{"compound": "Cu2O(100) representing native copper oxide (bridging OH density 5.6 nm⁻²) versus a-SiO2 (OH density 4.1 nm⁻²)", "system": "initial uptake of (cyclopentadienyl)tris(dimethylamido)hafnium with no inhibitor, at 10 Pa precursor", "method": "transition-state theory on rev-vdW-DF2//r2SCAN+rVV10 (no better than guessing on published processes)", "remark": "this method missed its lab check on sticking probabilities; first steps on ideal surfaces, not a film's selectivity; one patch of a glass that a learned potential made; the slab has a lower form; this approach missed its lab check on selectivity", "log₁₀ of the uptake-rate ratio of oxidized Cu to SiO2 at 150 °C": -0.2, "log₁₀ of the uptake-rate ratio of oxidized Cu to SiO2 at 250 °C": -1.4, "log₁₀ of the uptake-rate ratio of oxidized Cu to SiO2 at 350 °C": -2.4}